Simulation summary

We ran DFT-LDA on BeCdSSe in Pmm2 and found that its min. optical phonon freq. at Γ (imag. as negative) is 85.27 cm⁻¹.

We ran optPBE-vdW on LaPdGeN in P4/nmm and found that its volume is 18 Å³/atom.

When Ba2RhPd in R3m (+2.25% uniaxial deformation along [1-100]) is calculated with DFT (PBEsol) (remark: without LO-TO splitting), the maximum zone-center phonon frequency (no LO-TO splitting) is 215 cm⁻¹.

We ran r²SCAN+D4 on In3Ga2P3As2 in Imm2 (+2% (001) biaxial strain, out-of-plane dimension fixed) and found that its energy relative to the unstrained structure is 9.191 meV per atom and its mean in-plane stress (negative in compression) is 2.906 GPa.

We ran PBEsol+DMFT on TiAlSi in P3_212 and found that its calculated energy gap is 0.0 eV.

When LiInTe2 in P-3m1 is calculated with DFT-LDA, the C44 is 12.18 GPa, the ν (Hill average) is 0.326, the isotropic aggregate VP is 3.120 km/s, the S-wave velocity of the polycrystalline material is 1.585 km/s and the elastic Debye temperature θD is 179.8 K.

When pyrite-type GeN2 in Pa-3 (at 10 GPa) is calculated with HSE06 hybrid DFT, the calculated direct gap Eg,dir is 4.843 eV.

We ran HSE06 hybrid DFT on HfSn2PtS8 in C2/m and found that its calculated direct gap Eg,dir is 1.723 eV.